Calculated properties

Formula & System & Method & Remark & Result \\
\hline
bare Mo(110) & reaction InMe3 → InMe2* + Me* (InMe3 = trimethylindium) at a full inhibitor layer of (dimethylamino)trimethylsilane (bound by SiMe3(NMe2) → SiC5H14N* + ½ H2; 2.0 per nm²), 1.54 nm² cell, gas at 10 Pa & transition-state theory on rev-vdW-DF2//r²SCAN+rVV10 & not checked against measurements; from a constrained structure, not a true saddle; other bonds change too; the inhibitors move aside, over an unknown barrier; the top may be a constrained point on the way into the layer; with estimated vibrations & log10(k_−1/s⁻¹) for the reverse step at 250 °C -8.0 \\
vanadium on W's site in free-standing monolayer 2H-WTe2 & - & rev-vdW-DF2 & - & stable defect charge q (EF = midgap) -1 e \\
gaseous GaMe2(SiCl3)⁻ & doublet, anion of: dimethyl(trichlorosilyl)gallium & ωB97X-D3(BJ) & - & ZPE correction 2.081 eV \\
bare (111) face of copper & reaction benzotriazole → C6H4N3* + H* (by C-H scission), slab cell with a surface area of 0.88 nm² & RPBE//r²SCAN+rVV10 & not checked against measurements & ΔE, separated reactants → adsorbed products 1.04 eV \\